At the RPBE on rescaled r²SCAN geometries level, a free-standing 1.14 nm thick (100) film of Rh (Fm-3m) (6 atomic layers, with 6.9 F atoms/nm² adsorbed in an ordered layer on the top face, 300 K, current along [011]) (remark: not checked against measurements) shows a width-normalised Sharvin conductance G_Sh/W of 18.4 G₀/nm, a ballistic electrical conductance divided by cross-section area of 1.23 ×10¹⁵ S/m², a Sharvin conductance per unit area relative to the bulk value of 0.546, a conductivity relative to bulk at the same constant relaxation time of 0.373 and a ballistic conductance ratio G/G_clean (same crystallographic direction) of 0.686.
At the r2SCAN meta-GGA level, a freestanding 1.75-nm-thick (0001)-oriented thin film of molybdenum monophosphide (P-6m2, No. 187) (conduction along [1-100] at 300 K, ordered array of 5.5 oxygen adatoms per nm² on the upper face of 11 atomic layers ending in molybdenum on both sides) (remark: not checked against measurements) shows a width-normalised Sharvin conductance G_Sh/W of 11.8 G₀/nm, a ballistic electrical conductance divided by cross-section area of 0.525 ×10¹⁵ S/m², a Sharvin conductance per unit area relative to the bulk value of 0.884, a conductivity relative to bulk at the same constant relaxation time of 0.581 and a ballistic conductance ratio G/G_clean (same crystallographic direction) of 0.931.
According to PBEsol + non-self-consistent spin-orbit coupling on rescaled r²SCAN geometries, a freestanding 1.12-nm-thick (111)-oriented thin film of ruthenium monoaluminide (Pm-3m, No. 221) (13 atomic planes, both outermost planes Al, [10-1] transport at 300 K) (remark: not checked against measurements) has a ballistic conductance per unit width for a Fermi level shift of -0.2 eV of 11.6 G₀/nm, a ballistic conductance per unit width for a Fermi level shift of -0.1 eV of 10.5 G₀/nm, a ballistic conductance per unit width for a Fermi level shift of +0.1 eV of 8.76 G₀/nm and a ballistic conductance per unit width for a Fermi level shift of +0.2 eV of 7.54 G₀/nm.
At the PBEsol + non-self-consistent spin-orbit coupling on rescaled r²SCAN geometries level, a free-standing 0.67 nm thick (111) film of Ir (Fm-3m) (3 atomic layers, with 7.8 N atoms/nm² adsorbed in an ordered layer on the top face, 300 K, current along [1-21]) (remark: not checked against measurements) shows a ballistic conductance per unit width for a Fermi level shift of -0.2 eV of 11.3 G₀/nm, a ballistic conductance per unit width for a Fermi level shift of -0.1 eV of 11.5 G₀/nm, a ballistic conductance per unit width for a Fermi level shift of +0.1 eV of 10.8 G₀/nm and a ballistic conductance per unit width for a Fermi level shift of +0.2 eV of 10.1 G₀/nm.
At the PBEsol on rescaled r²SCAN geometries level, a freestanding 1.81-nm-thick (110)-oriented thin film of moly disilicide (I4/mmm, No. 139) (8 atomic layers thick, top surface covered by an ordered fluorine overlayer at 5.6 atoms nm⁻², T = 300 K, current ∥ [1-10]) (remark: not checked against measurements) shows a ballistic conductance per unit width for a Fermi level shift of -0.2 eV of 8.29 G₀/nm, a ballistic conductance per unit width for a Fermi level shift of -0.1 eV of 6.71 G₀/nm, a ballistic conductance per unit width for a Fermi level shift of +0.1 eV of 6.36 G₀/nm and a ballistic conductance per unit width for a Fermi level shift of +0.2 eV of 6.81 G₀/nm.
According to r2SCAN meta-GGA, a free-standing 0.46 nm thick (111) film of Mo (Im-3m) (5 atomic layers, 300 K, current along [1-21]) (remark: not checked against measurements; very sensitive to the Fermi level) has a width-normalised Sharvin conductance G_Sh/W of 1.52 G₀/nm, a ballistic electrical conductance divided by cross-section area of 0.259 ×10¹⁵ S/m², a Sharvin conductance per unit area relative to the bulk value of 0.217 and a conductivity relative to bulk at the same constant relaxation time of 0.0654.
According to RPBE on rescaled r²SCAN geometries, a freestanding 0.76-nm-thick (110)-oriented thin film of copper (Fm-3m, No. 225) (6 ML, T = 300 K, I ∥ [1-10]) (remark: not checked against measurements) has a width-normalised Sharvin conductance G_Sh/W of 12.5 G₀/nm, a ballistic electrical conductance divided by cross-section area of 1.24 ×10¹⁵ S/m², a Sharvin conductance per unit area relative to the bulk value of 1.11 and a conductivity relative to bulk at the same constant relaxation time of 1.05.